At the r2SCAN meta-GGA level, the bismuth magnesium scandium oxide BiMg$_{2}$ScO$_{6}$ [R3, no. 146] shows a net magnetic moment μ of 0.00 Bohr magnetons per atom.

At the r2SCAN meta-GGA level, WMnCo2 [Fm-3m] shows a net magnetic moment μ of 1.67 Bohr magnetons per atom.

At the r2SCAN meta-GGA level, the Co-Ta-Al compound Co$_{2}$TaAl [P4/mmm, no. 123] shows a net magnetic moment μ of 0.50 Bohr magnetons per atom. Experiment gives Co2TaAl (phase not stated) a saturation moment per atom of 0.375 μB (at 4.2 or 5 K).

According to r2SCAN meta-GGA, the Ti-Ag-Au-Al compound Ti$_{3}$AgAu$_{2}$Al$_{3}$ [Cmcm, no. 63] has a net magnetic moment μ of 0.07 Bohr magnetons per atom.

At the HSE06 hybrid DFT level, SrLaMgSbO$_{6}$ [P2$_{1}$, no. 4] shows a net magnetic moment μ of 0.00 Bohr magnetons per atom.

According to r2SCAN meta-GGA, Ti4Pt2C3 [P4/mmm] has a net magnetic moment μ of 0.00 Bohr magnetons per atom.

At the HSE06 hybrid DFT level, the lanthanum neodymium tantalum oxide LaNd$_{2}$TaO$_{7}$ [Cmcm, no. 63] (remark: 4f moments left out) shows a net magnetic moment μ of 0.00 Bohr magnetons per atom.

At the r2SCAN meta-GGA level, the tungsten indium arsenide W$_{17}$InAs$_{2}$ [I4mm, no. 107] shows a net magnetic moment μ of 0.00 Bohr magnetons per atom.

At the r2SCAN meta-GGA level, the gallium niobium oxide Ga$_{2}$Nb$_{3}$O$_{8}$ [P6$_{3}$mc, no. 186] (remark: the magnetic order is undecided) shows a net magnetic moment μ of 0.08 Bohr magnetons per atom.

At the r2SCAN meta-GGA level, terbium digermanate (Tb$_{2}$Ge$_{2}$O$_{7}$) [P4$_{1}$2$_{1}$2, no. 92] (remark: 4f moments left out) shows a net magnetic moment μ of 0.00 Bohr magnetons per atom.

According to r2SCAN meta-GGA, the bismuth palladium telluride BiPd$_{2}$Te$_{2}$ [P6$_{3}$/mmc, no. 194] has a net magnetic moment μ of 0.00 Bohr magnetons per atom.

At the r²SCAN+rVV10 level, the barium ruthenium antimonide BaRu$_{2}$Sb$_{2}$ [I4/mmm, no. 139] shows a net magnetic moment μ of 0.00 Bohr magnetons per atom.

According to r2SCAN meta-GGA, Hf$_{2}$Nb$_{2}$C$_{3}$As$_{2}$ [R$\bar{3}$m, no. 166] has a net magnetic moment μ of 0.00 Bohr magnetons per atom.

According to r²SCAN+rVV10, the lutetium actinium selenide LuAcSe$_{3}$ [Pnma, no. 62] has a net magnetic moment μ of 0.00 Bohr magnetons per atom.

According to r2SCAN meta-GGA, the Ca-Zn-Ga compound Ca$_{2}$ZnGa [P2$_{1}$/m, no. 11] has a net magnetic moment μ of 0.00 Bohr magnetons per atom.

According to r2SCAN meta-GGA, Zr$_{30}$NiIn$_{4}$CBi$_{18}$ [P31m, no. 157] has a net magnetic moment μ of 0.00 Bohr magnetons per atom.

At the r²SCAN+rVV10 level, the tantalum sulfide Ta$_{2}$S [P4/ncc, no. 130] shows a net magnetic moment μ of 0.00 Bohr magnetons per atom.

According to r2SCAN meta-GGA, the Zr-Ni-Al compound Zr$_{2}$NiAl$_{3}$ [R$\bar{3}$m, no. 166] has a net magnetic moment μ of 0.00 Bohr magnetons per atom.

At the HSE06+D3 level, AsSBr [P2$_{1}$/c, no. 14] shows a net magnetic moment μ of 0.00 Bohr magnetons per atom.

According to HSE06 hybrid DFT, Ca$_{2}$GaPN$_{4}$ [I$\bar{4}$, no. 82] has a net magnetic moment μ of 0.00 Bohr magnetons per atom.

According to r²SCAN+rVV10, CuGa3Se5 [P1] has a net magnetic moment μ of 0.00 Bohr magnetons per atom.

At the HSE06 hybrid DFT level, the yttrium indium titanium oxide YInTiO$_{5}$ [Pnma, no. 62] shows a net magnetic moment μ of 0.00 Bohr magnetons per atom.

At the r²SCAN+rVV10 level, Y$_{2}$TeSe [P6$_{3}$/mmc, no. 194] shows a net magnetic moment μ of 0.00 Bohr magnetons per atom.

According to r²SCAN+U, LiMg$_{3}$Ti$_{7}$PO$_{16}$ [P1, no. 1] has a net magnetic moment μ of 0.00 Bohr magnetons per atom.